First-principles data

cubic Ba2CaSeO6 in #225 by r2SCAN meta-GGA => VRH Poisson's ratio 0.248, longitudinal acoustic velocity (polycrystalline average) 6.198 km s⁻¹, S-wave velocity of the polycrystalline material 3.586 km s⁻¹, Debye temperature derived from elastic moduli 493.4 K
Ge3P4 in P-43m by r2SCAN meta-GGA => VRH Poisson's ratio 0.194, longitudinal acoustic velocity (polycrystalline average) 5.644 km s⁻¹, S-wave velocity of the polycrystalline material 3.478 km s⁻¹, Debye temperature derived from elastic moduli 418.4 K
cubic La3GaC in #221 by HSE03 => VRH Poisson's ratio 0.219, longitudinal acoustic velocity (polycrystalline average) 4.361 km s⁻¹, S-wave velocity of the polycrystalline material 2.616 km s⁻¹, Debye temperature derived from elastic moduli 283.6 K
cubic GaNbO4 in #216 by BEEF-vdW => VRH Poisson's ratio 0.413, longitudinal acoustic velocity (polycrystalline average) 6.581 km s⁻¹, S-wave velocity of the polycrystalline material 2.535 km s⁻¹, Debye temperature derived from elastic moduli 290.2 K
trigonal MnNiPdO6 in #149 by rVV10 => VRH Poisson's ratio 0.259
orthorhombic La2PtAl in #38 by DFT (PBEsol) => VRH Poisson's ratio 0.446, longitudinal acoustic velocity (polycrystalline average) 3.044 km s⁻¹, S-wave velocity of the polycrystalline material 0.952 km s⁻¹, Debye temperature derived from elastic moduli 109.1 K
orthorhombic Zn2CuAl in #65 by DFT (PBEsol) => VRH Poisson's ratio 0.368, longitudinal acoustic velocity (polycrystalline average) 4.591 km s⁻¹, S-wave velocity of the polycrystalline material 2.099 km s⁻¹, Debye temperature derived from elastic moduli 294.4 K
orthorhombic Y2PdGe in #38 by DFT (PBEsol) => VRH Poisson's ratio 0.311, longitudinal acoustic velocity (polycrystalline average) 4.547 km s⁻¹, S-wave velocity of the polycrystalline material 2.382 km s⁻¹, Debye temperature derived from elastic moduli 282.6 K
cubic LiMgCuSn in #216 by HSE06 hybrid DFT => VRH Poisson's ratio 0.271, longitudinal acoustic velocity (polycrystalline average) 4.404 km s⁻¹, S-wave velocity of the polycrystalline material 2.470 km s⁻¹, Debye temperature derived from elastic moduli 319.6 K
Ti5Mo3 in Im-3m by DFT-LDA => VRH Poisson's ratio 0.410, longitudinal acoustic velocity (polycrystalline average) 5.572 km s⁻¹, S-wave velocity of the polycrystalline material 2.179 km s⁻¹, Debye temperature derived from elastic moduli 297.5 K
CoNi2Fe3 in C2/m by DFT (PBEsol) => VRH Poisson's ratio 0.305, longitudinal acoustic velocity (polycrystalline average) 5.891 km s⁻¹, S-wave velocity of the polycrystalline material 3.120 km s⁻¹, Debye temperature derived from elastic moduli 470.2 K
cubic ordered Mg0.5Zn0.5KF3 in #225 by DFT (PBEsol) => VRH Poisson's ratio 0.273, longitudinal acoustic velocity (polycrystalline average) 6.001 km s⁻¹, S-wave velocity of the polycrystalline material 3.353 km s⁻¹, Debye temperature derived from elastic moduli 472.6 K
Au2SbSn in Pm by DFT (PBEsol) => VRH Poisson's ratio 0.396, longitudinal acoustic velocity (polycrystalline average) 3.217 km s⁻¹, S-wave velocity of the polycrystalline material 1.333 km s⁻¹, Debye temperature derived from elastic moduli 160.9 K
orthorhombic Pd2CuAl in #65 by DFT (PBEsol) => VRH Poisson's ratio 0.342, longitudinal acoustic velocity (polycrystalline average) 5.328 km s⁻¹, S-wave velocity of the polycrystalline material 2.613 km s⁻¹, Debye temperature derived from elastic moduli 367.4 K
tetragonal MgLaRhSi2 in #119 by DFT (PBEsol) => VRH Poisson's ratio 0.265, longitudinal acoustic velocity (polycrystalline average) 5.795 km s⁻¹, S-wave velocity of the polycrystalline material 3.279 km s⁻¹, Debye temperature derived from elastic moduli 411.5 K
cubic TaNb6Pd in #200 by HSE06 hybrid DFT => VRH Poisson's ratio 0.362, longitudinal acoustic velocity (polycrystalline average) 5.258 km s⁻¹, S-wave velocity of the polycrystalline material 2.445 km s⁻¹, Debye temperature derived from elastic moduli 314.3 K
ZrPt4Sn in F-43m by DFT-LDA => VRH Poisson's ratio 0.355, longitudinal acoustic velocity (polycrystalline average) 4.488 km s⁻¹, S-wave velocity of the polycrystalline material 2.125 km s⁻¹, Debye temperature derived from elastic moduli 276.8 K
cubic ScZrMn4 in #216 by r2SCAN meta-GGA (remark: doubtful) => VRH Poisson's ratio 0.214, longitudinal acoustic velocity (polycrystalline average) 5.295 km s⁻¹, S-wave velocity of the polycrystalline material 3.194 km s⁻¹, Debye temperature derived from elastic moduli 404.4 K
CaSiF6 in Fm-3m by DFT-LDA => VRH Poisson's ratio 0.328, longitudinal acoustic velocity (polycrystalline average) 6.765 km s⁻¹, S-wave velocity of the polycrystalline material 3.422 km s⁻¹, Debye temperature derived from elastic moduli 467.8 K
A15 Zr3Au in Pm-3n by DFT (PBEsol) => VRH Poisson's ratio 0.300, longitudinal acoustic velocity (polycrystalline average) 4.652 km s⁻¹, S-wave velocity of the polycrystalline material 2.486 km s⁻¹, Debye temperature derived from elastic moduli 303.5 K
AuInSSe in I212121 by r2SCAN meta-GGA => VRH Poisson's ratio 0.360, longitudinal acoustic velocity (polycrystalline average) 2.938 km s⁻¹, S-wave velocity of the polycrystalline material 1.373 km s⁻¹, Debye temperature derived from elastic moduli 155.3 K
cubic Ti6PdAu in #200 by r2SCAN meta-GGA => VRH Poisson's ratio 0.329, longitudinal acoustic velocity (polycrystalline average) 5.455 km s⁻¹, S-wave velocity of the polycrystalline material 2.752 km s⁻¹, Debye temperature derived from elastic moduli 362.5 K
W2IrPt in P4/mmm by DFT (PBEsol) => VRH Poisson's ratio 0.261, longitudinal acoustic velocity (polycrystalline average) 5.384 km s⁻¹, S-wave velocity of the polycrystalline material 3.063 km s⁻¹, Debye temperature derived from elastic moduli 412.3 K
cubic Sr4In6O12Te in #217 by LC-ωPBE => VRH Poisson's ratio 0.406, longitudinal acoustic velocity (polycrystalline average) 4.490 km s⁻¹, S-wave velocity of the polycrystalline material 1.786 km s⁻¹, Debye temperature derived from elastic moduli 211.6 K
cubic ZrS2 in #227 by DFT-LDA => VRH Poisson's ratio 0.233, longitudinal acoustic velocity (polycrystalline average) 4.611 km s⁻¹, S-wave velocity of the polycrystalline material 2.721 km s⁻¹, Debye temperature derived from elastic moduli 320.2 K
cubic Rb3TeH in #221 by DFT (PBEsol) => VRH Poisson's ratio 0.203, longitudinal acoustic velocity (polycrystalline average) 2.787 km s⁻¹, S-wave velocity of the polycrystalline material 1.701 km s⁻¹, Debye temperature derived from elastic moduli 172.7 K
orthorhombic TaRuPtCu in #47 by DFT (PBEsol) => VRH Poisson's ratio 0.306, longitudinal acoustic velocity (polycrystalline average) 5.163 km s⁻¹, S-wave velocity of the polycrystalline material 2.731 km s⁻¹, Debye temperature derived from elastic moduli 375.6 K
VFeSb in F-43m by DFT (PBEsol) => VRH Poisson's ratio 0.340, longitudinal acoustic velocity (polycrystalline average) 5.709 km s⁻¹, S-wave velocity of the polycrystalline material 2.813 km s⁻¹, Debye temperature derived from elastic moduli 376.2 K
cubic SrYIr4 in #216 by r2SCAN meta-GGA => VRH Poisson's ratio 0.346, longitudinal acoustic velocity (polycrystalline average) 4.378 km s⁻¹, S-wave velocity of the polycrystalline material 2.124 km s⁻¹, Debye temperature derived from elastic moduli 269.3 K
Ba2AgAs in Fm-3m by DFT (PBEsol) => VRH Poisson's ratio 0.245, longitudinal acoustic velocity (polycrystalline average) 3.281 km s⁻¹, S-wave velocity of the polycrystalline material 1.908 km s⁻¹, Debye temperature derived from elastic moduli 201.2 K
cubic LiTiRhSi in #216 by DFT (PBEsol) => VRH Poisson's ratio 0.268, longitudinal acoustic velocity (polycrystalline average) 6.942 km s⁻¹, S-wave velocity of the polycrystalline material 3.910 km s⁻¹, Debye temperature derived from elastic moduli 552.5 K
TaTiMo2 in C2/m by DFT (PBEsol) => VRH Poisson's ratio 0.358, longitudinal acoustic velocity (polycrystalline average) 5.272 km s⁻¹, S-wave velocity of the polycrystalline material 2.477 km s⁻¹, Debye temperature derived from elastic moduli 330.1 K